First-principles data

Calculations on the V_O-Si_Hf complex in ordered Hf0.5Zr0.5O2 (Pc) (polar orthorhombic phase, Hf and Zr in alternate (001) planes, charge -1, spin 1/2, on the O site with 2 Hf and 1 Zr at a mean 2.11 Å, about C1 symmetry, nucleus: Si with 2 O at 1.72 to 1.73 Å, part of the defect and with the most spin) with HSE06 yield a local spin population from Voronoi analysis of 0.470 electrons, a site-projected net spin of s character (PAW sphere) of 0.067 electrons, a site-projected net spin of p character (PAW sphere) of 0.155 electrons and an integrated d spin density inside the atomic PAW sphere of 0.003 electrons.

With PBEsol on HSE06 geometries, we obtain for the Fe_Ga-C_O complex in beta-Ga2O3 (charge +1, spin 2, on the Ga site with 6 O at a mean 2.00 Å and the O site with 3 Ga at a mean 1.87 Å, about Cs symmetry, nucleus: Fe with 5 O at 1.93 to 2.10 Å and 1 C at 2.09 Å, part of the defect and with the most spin) (remark: may be spin-contaminated) a local spin population from Voronoi analysis of 3.490 electrons.

With DD-PBE0 on HSE06 geometries, we obtain for the Nb_Zr-N_O complex in monoclinic ZrO2 (P2_1/c) (charge +1, spin 1/2, on the O site with 3 Zr at a mean 2.09 Å, about C1 symmetry, nucleus: Nb with 6 O at 1.91 to 2.23 Å and 1 N at 2.02 Å, part of the defect, 2.02 Å from the atom with the most spin) (remark: this charge is never the stable one) a local spin population from Voronoi analysis of -0.022 electrons.

With PBEsol on HSE06 geometries, we obtain for the Na_i-Ga_Si complex in α-quartz SiO2 (P3_221) (charge +1, spin 1/2, about C1 symmetry, nucleus: Si with 4 O at 1.60 to 1.62 Å, 3.68 Å from the atom with the most spin) (remark: HSE06, which gave the structure, may spread the hole too far) a local spin population from Voronoi analysis of 0.000 electrons.

With r2SCAN on HSE06 geometries, we obtain for the Nb_Si defect in zinc-blende Si0.5Ge0.5 (F-43m) (an ordered alloy, charge -1, spin 1, about Td symmetry, nucleus: Si with 4 Ge at 2.38 to 2.40 Å, 3.96 Å from the atom with the most spin, mean of 12 alike) a local spin population from Voronoi analysis of 0.018 electrons.

With r2SCAN on HSE06 geometries, we obtain for the Te_Si-Au_Si complex in diamond cubic Si (Fd-3m) (charge +1, spin 1, about C3v symmetry, nucleus: Te with 3 Si at 2.57 Å and 1 Au at 2.74 Å, part of the defect, 2.74 Å from the atom with the most spin) (remark: the ground state is unsure) a local spin population from Voronoi analysis of 0.011 electrons.

Calculations on the Ta_Ge defect in Ge-I (at the measured lattice, charge -1, spin 1, about Td symmetry, nucleus: Ge with 4 Ge at 2.44 to 2.45 Å, 4.03 Å from the atom with the most spin, mean of 12 alike) with HSE06 yield a local spin population from Voronoi analysis of 0.015 electrons, a site-projected net spin of s character (PAW sphere) of 0.006 electrons and a site-projected net spin of p character (PAW sphere) of 0.005 electrons.

Calculations on the W_Al defect in 2H-AlN (charge +2, spin 1/2, about Cs symmetry, nucleus: W with 4 N at 1.90 to 1.96 Å, part of the defect and with the most spin) with HSE06 yield a local spin population from Voronoi analysis of 0.710 electrons, a site-projected net spin of s character (PAW sphere) of 0.050 electrons, a site-projected net spin of p character (PAW sphere) of 0.001 electrons and an integrated d spin density inside the atomic PAW sphere of 0.676 electrons.